DFT results

HSE gives orthorhombic ordered Pd2Sb0.5As0.5 (space group Cmc21) a theoretical band gap of 0.00 eV.
r²SCAN gives rhombohedral RhNi8Sc3 (space group R3m) a logarithmic volume derivative of the magnetic moment of 2.03 and a bulk modulus (K) of 166 GPa.
r²SCAN gives orthorhombic FeVAs2 (space group Pmn21) a magnetization M of 0.76 μB/atom.
r²SCAN gives Y2AuIn8 (space group P4/mmm) an Y 4d orbital occupancy per atom of 2.3, a normalized first moment of the occupied Y 4d projected density of states about EF of -2.41 eV, an Au 5d orbital occupancy per atom of 9.5, a normalized first moment of the occupied Au 5d projected density of states about EF of -5.71 eV, an In 5s orbital occupancy per atom of 1.1 and a normalized first moment of the occupied In 5s projected density of states about EF of -5.67 eV.
r²SCAN shifted to the HSE06 gap predicts that rhombohedral Ta4Sr3O12F2 (space group R-3m) has a real part of the refractive index at 589 nm with the electric field perpendicular to c of 2.03 and a nc(589 nm) of 1.97.
r²SCAN gives tetragonal AuPdNiSc (space group I-4m2) an electronic DOS at the Fermi energy of 0.37 per eV per atom.
r²SCAN+rVV10 shifted to the HSE06 gap predicts that monoclinic BaP3 (space group C2/m) has a refractive index at 589 nm nearly normal to the bc plane of 3.31, a n (E ∥ b, λ = 589 nm) of 3.61 and a RI at 589 nm (5° from the c axis) of 3.82.
HSE predicts that cubic C3H3MnNaO6 (space group P213) has a theoretical band gap of 5.03 eV.